Calculated properties

1. Ca5MgZn2(110) surface (#140), terminated by Zn over 2 Ca: DFT (r2SCAN) vacuum work function 3.2 eV